Simulation summary

formula, case, method, remark, thermodynamic energy threshold E_thr at 0 K [eV]
gas-phase dissociative ionization e⁻ + Ta(OMe) → Ta⁺ + OCH3 + 2 e⁻, -, ωB97M-V//ωB97X-D3(BJ), not checked against measurements; an atom's spin-orbit lowering may be too small, 11.93
dissociative ionization channel Mo(allyl)(g) + e⁻ → Mo(g) + allyl⁺(g) + 2 e⁻, -, r2SCAN-D4//ωB97X-D3(BJ), not checked against measurements, 9.88
gas-phase dissociative electron attachment e⁻ + InMeF2 → InF2⁻ + CH3, -, CCSD(T)//ωB97X-D3(BJ), not checked against measurements, -0.47
HOCO + H⁺ + 2e⁻ channel in the electron ionization of gas-phase HCOOH, parent molecule: formic acid, ωB97M-V//ωB97X-D3(BJ), -, 17.70
CF3⁻ formation from B(CF3)3 by gas-phase DEA with loss of neutral B(CF3)2, -, B2GP-PLYP-D3(BJ)//ωB97X-D3(BJ), not checked against measurements, 2.56
gas-phase ion-pair process e⁻ + LaI2(OH) → LaI2⁺ + OH⁻ + e⁻, -, B2GP-PLYP-D3(BJ)//ωB97X-D3(BJ), not checked against measurements, 9.49
Y⁺ + Cl + 2e⁻ channel of gas-phase YCl electron ionization, -, r2SCAN-D4//ωB97X-D3(BJ), not checked against measurements; a ground state's spin is unsure, 11.15
gas-phase dissociative electron attachment e⁻ + SiCl2(NEtMe) → SiCl2⁻ + NEtMe, -, PBE0-D3(BJ)//ωB97X-D3(BJ), not checked against measurements, 1.00
the gas-phase dissociative ionization e⁻ + GeCl3(NC4H8) → GeCl2(NC4H8) + Cl⁺ + 2 e⁻, ligand: pyrrolidino, r2SCAN-D4//ωB97X-D3(BJ), not checked against measurements, 16.69
gas-phase dissociative electron attachment e⁻ + TaCl4(SMe) → TaCl4⁻ + SMe, -, ωB97M-V//ωB97X-D3(BJ), not checked against measurements; a ground state's spin is unsure, 0.68
gas-phase ion-pair formation e⁻ + MoO2Cl2(NHMe2) → MoO2Cl2⁻ + HNMe2⁺ + e⁻, -, r2SCAN-D4//ωB97X-D3(BJ), not checked against measurements, 6.45
CF3CH2 + F⁺ + 2e⁻ channel in the electron ionization of gas-phase CH2FCF3, "parent molecule: 1,1,1,2-tetrafluoroethane", CCSD(T)//ωB97X-D3(BJ), -, 22.01
the gas-phase dissociative ionization e⁻ + B(SiH3)Cl2 → BCl2⁺ + SiH3 + 2 e⁻, -, ωB97M-V//ωB97X-D3(BJ), not checked against measurements, 10.95
reaction Ir(CO)(g) + e⁻ → Ir(g) + CO⁺(g) + 2e⁻, -, ωB97M-V//ωB97X-D3(BJ), not checked against measurements, 16.70
gas-phase reaction e + SnBrI2 → SnI2⁺ + Br + 2e with rearrangement of the fragment ion, -, CCSD(T)//ωB97X-D3(BJ), not checked against measurements, 10.29
gas-phase negative ion formation via e⁻ + ZrFCl → ZrF⁻ + Cl, -, CCSD(T)//ωB97X-D3(BJ), not checked against measurements, 4.22